Calculated properties

Pt2Zn (100) (Pmma) was studied in r²SCAN, where its surface energy equals 1.32 J/m2.
CsBaI3 (Pnma) was studied in r²SCAN, where its net moment equals 0.00 μB/atom.
Within r²SCAN, Zr5Ir3Au7 (Cm) is found to have a volume of 18.2 Å³/atom.
Mg2Sn3O8 (P63mc) was studied in HSE06, where its energy of formation equals -1.98 eV/atom.
Within r²SCAN+U, HfTiO4 (P2/c) is found to have a shear modulus of 73 GPa and a Young's modulus of 193 GPa.
Within r²SCAN, a neutral Li vacancy in Li5Ag15Po3 (P-3) is found to have a change of the net moment by a vacancy of 0.00 μB.
Within r²SCAN, Co5Ge (10-14) (P-3m1) is found to have a surface energy of 2.15 J/m2.
RbNbO3 (P4mm) was studied in r²SCAN, where its energy of formation equals -2.71 eV/atom.
The (010) surface of Tm3Al5O12 (Pm) was studied in r²SCAN, where its surface energy equals 1.68 J/m2.
Hf2W3Ru (01-15) (R-3m) was studied in r²SCAN, where its surface energy equals 3.03 J/m2.
YHf2Au7 (001) (P4/mmm) was studied in r²SCAN, where its surface energy equals 1.19 J/m2.
Within r²SCAN, Ti2InBi (P4/nmm) is found to have a volume of 24.5 Å³/atom.
Within r²SCAN, Bi3Ge3O11 (Pn-3) is found to have a density of 8.85 g/cm³, a cohesive energy of 4.42 eV/atom and a states at Fermi level of 0.25 per eV per atom.
CeZr2C2N (P4/nmm) was studied in PBEsol, where its density equals 7.29 g/cm³, its energy above competing phases equals 55 meV/atom and its states at Fermi level equals 0.49 per eV per atom.
Pb5HfSi4O15 (001) (P1) was studied in r²SCAN (remark: may be polar), where its surface energy equals 0.48 J/m2.
Zr8O7NS8 (P-4m2) was studied in r²SCAN, where its computed band gap equals 0.00 eV.
Within HSE06, half-Heusler HfIrSb is found to have a computed band gap of 1.77 eV.
Mg2TiGeO6 (R3) was studied in HSE06, where its volume equals 9.9 Å³/atom.
Within r²SCAN, BaAuH (P4/nmm) is found to have an energy of formation of -0.63 eV/atom.
Within a fit to the RPA's screening (on r²SCAN's bands), Cd2GeAs4 (Pnma) is found to have an inverse range of the screening of 1.18 Å⁻¹.
NbRhPd2 (I4/mmm) was studied in r²SCAN, where its bulk modulus equals 232 GPa.
Within r²SCAN, LiBeVO4 (R3) is found to have a net moment of 0.00 μB/atom.
Within HSE06, Zn4(NH2)(OH)2F5 (Pm) is found to have a computed least direct gap of 4.54 eV, a density of 3.75 g/cm³ and an energy above competing phases of 33 meV/atom.
Within r²SCAN, Cu2Se (P-1) is found to have a computed band gap of 0.17 eV. When Cu2Se (phase not stated) is measured, the band gap is 1.4 eV.